Simulation summary

We ran rSCAN on ferroelectric orthorhombic hafnia ([100] axis strained uniaxially by +2%) and found that its hole effective mass mh* harmonically averaged over directions is 2.202 mₑ.
We ran PBEsol+U on cubic SnMg4SiO8 (space group F-43m, no. 216) (remark: doubtful) and found that its hole effective mass mh* harmonically averaged over directions is 3.397 mₑ.
We ran DFT-LDA on Ta2O5 (space group Cm) (+4.5% shear strain between [100] and [010]) (remark: doubtful: the differences between the cells may be largely numerical noise or rounding) and found that its hole effective mass mh* harmonically averaged over directions is 2.241 mₑ.
We ran rev-vdW-DF2 on SnSiC2 (space group P-6m2) and found that its hole effective mass mh* harmonically averaged over directions is 0.593 mₑ, its G_VRH is 35.02 GPa, its E_VRH is 90.78 GPa, its stiffness matrix element C11 is 356.4 GPa and its stiffness matrix element C12 is 171.5 GPa.
We ran PBE+D3(BJ) on AuAlSe2 (space group Pmn21) (+1.2% uniaxial strain along [100]) and found that its hole effective mass mh* harmonically averaged over directions is 0.264 mₑ, its energy relative to the unstrained structure is 0.754 meV per atom and its σ (uniaxial, tension positive) is 0.867 GPa.
We ran r2SCAN+rVV10 on tetragonal Hf2La2O5Se2 (space group I4/mmm, no. 139) (external pressure of 4 GPa) and found that its hole effective mass mh* harmonically averaged over directions is 0.548 mₑ.
When monoclinic Ge5STe4 (space group Cm, no. 8) (biaxially strained by +1.2% in the (001) plane) is calculated with DFT-LDA, the hole effective mass mh* harmonically averaged over directions is 0.308 mₑ.
We ran GLLB-SC on Mg5Ge3O8 (space group Cm) (at 1 GPa) and found that its hole effective mass mh* harmonically averaged over directions is 3.549 mₑ.
When hexagonal lanthana (space group P-3m1, no. 164) ([1-100] axis strained uniaxially by -2%) is calculated with r2SCAN+D3(BJ)-ATM (remark: doubtful), the hole effective mass mh* harmonically averaged over directions is 1.606 mₑ.
When a sheet of AgBiCl4 is calculated with DFT (PBEsol) (remark: doubtful), the hole effective mass mh* harmonically averaged over directions is 1.336 mₑ.
When trigonal NbCaAsO6 (space group P312, no. 149) is calculated with DFT (PBE) (remark: doubtful), the hole effective mass mh* harmonically averaged over directions is 4.775 mₑ.
We ran DFT (PBE) on monoclinic SnBaN2C2S2Cl2 (space group Pm, no. 6) (biaxially strained by +1.6% in the (001) plane) (remark: doubtful) and found that its hole effective mass mh* harmonically averaged over directions is 1.047 mₑ.
We ran DFT-LDA on trigonal GeBi3SbTe7 (space group P3m1, no. 156) ([11-20] axis strained uniaxially by -2.4%) (remark: doubtful: the gap is so narrow that the bands may be inverted) and found that its hole effective mass mh* harmonically averaged over directions is 0.059 mₑ.
We ran DFT (PBEsol) on a sheet of Sn2SbPCl2 (on the lattice of Sn2AsPCl2) and found that its hole effective mass mh* harmonically averaged over directions is 0.153 mₑ.
When Ag5PS4Cl2 (space group Amm2) (+3% uniaxial strain along [001], other dimensions held) is calculated with DFT (PBEsol), the hole effective mass mh* harmonically averaged over directions is 1.463 mₑ, the energy relative to the unstrained structure is 3.226 meV per atom and the σ (uniaxial, tension positive) is 1.618 GPa.
When WMoS3Se (space group Cm) (-1% biaxial strain in the (100) plane) is calculated with PBE+D3(BJ), the hole effective mass mh* harmonically averaged over directions is 0.803 mₑ, the energy relative to the unstrained structure is 3.302 meV per atom and the mean in-plane stress (negative in compression) is -2.853 GPa.